r2SCAN gives orthorhombic Rh5Sc3 in #65 a shear modulus of 61.4 GPa, a Young's modulus of 164 GPa, a Poisson ratio of 0.34, a density of 8.61 g/cm³, a hydrostatic bulk modulus of 169 GPa and a universal anisotropy index of 0.68. r2SCAN gives rhombohedral Rh9YCa2 in #166 a shear modulus of 55.4 GPa, a Young's modulus of 149 GPa, a Poisson ratio of 0.34, a density of 8.84 g/cm³, a hydrostatic bulk modulus of 157 GPa and a universal anisotropy index of 0.96.